Computed values

N on O's site in amorphous In-Ga-Zn oxide (In:Ga:Zn = 1:2:1), at an O site originally bonded to Zn at 1.87 Å, Zn at 1.91 Å, In at 1.99 Å, Fermi level at the conduction band minimum, against ½N2 and ½O2 | HSE06 (remark: a learned potential made the glass; not checked against measurements, and a related check on crystals missed; a single hole may be bound too weakly; one site in one model; includes a lasting rearrangement of the glass) | formation energy of the defect in the 0 charge state: 4.26 eV
CCO/W(110) adsorption system | rev-vdW-DF2 (remark: this method missed its lab check) | formation energy taking CH4(g), H2O(g) and H2(g) as reference states: 1.70 eV
SiClI on Si-terminated CoSi2(111) | r²SCAN+rVV10//rev-vdW-DF2 (remark: the same calculation in rev-vdW-DF2 missed its lab check) | reaction energy of formation from gaseous HCl, SiH4, HI and H2: -2.68 eV
F interstitial in amorphous In2O3, fluoride site at q = -1, F–In bond lengths 2.13, 2.24 and 2.63 Å, E_F at the CBM, referenced to ½F2 | r²SCAN (remark: a learned potential made the glass; not checked against measurements; one site in one model) | formation energy of the defect in the -1 charge state: -3.33 eV
Al/Ir-terminated IrAl(110) with adsorbed Ir(PF3)4 | RPBE//rev-vdW-DF2 (remark: the same calculation in rev-vdW-DF2 missed its lab check; some starts fell apart, so it may be short-lived) | formation energy relative to Ir(s), HF(g), PH3(g) and H2(g): -4.77 eV
interstitial N2 molecule in a-InGaZnO of composition In:Ga:Zn = 2:1:3, next to a cavity, relaxed structure at charge 0: N2 molecule bound to Zn through one N at 2.20 Å, other N not metal-bound, E_F at CBM, vs. N2(g) | HSE06 (remark: a learned potential made the glass; not checked against measurements; without dispersion; one site in one model) | formation energy of the defect in the 0 charge state: 1.79 eV
surface-bound MoNCl4 on (001)-oriented, Mo/N-terminated beta-phase Mo2N | r²SCAN+rVV10//rev-vdW-DF2 (remark: the same calculation in rev-vdW-DF2 missed its lab check; some starts fell apart, so it may be short-lived) | formation energy relative to Mo(s), HCl(g), NH3(g) and H2(g): -6.40 eV
Ni/Si-terminated NiSi(111) with adsorbed CH3C(CH)OH | RPBE//rev-vdW-DF2 (remark: the same calculation in rev-vdW-DF2 missed its lab check) | formation energy taking CH4(g), H2O(g) and H2(g) as reference states: 3.52 eV